Simulation summary

Crystal	System	Theory	Remark	Result
anatase (O$_2$Ti)	Pb-for-Ti substitution	r2SCAN	this charge state isn't settled	Bader charge of the Pb atom in charge state +4 2.20 e; Bader charge of the Pb atom in charge state +3 2.21 e; Bader charge of the Pb atom in charge state +1 2.28 e; Bader charge of the Pb atom in charge state 0 2.31 e; Bader charge of the Pb atom in charge state -2 1.57 e
(111) crystal plane of beta-phase PbF$_2$, as a surface	top Pb atom (originally bonded to 7 F) carrying 1 CH3 (the surface has 1 F fewer), 1.35 nm² cell	r2SCAN+rVV10	-	QTAIM charge of the Pb atom 1.23 e; summed ligand Bader charge -0.39 e; Δz of the Pb atom (positive outward) -0.46 Å; shortest bond length between the Pb atom and the surface 2.41 Å; number of unbroken bonds between the Pb atom and the surface 4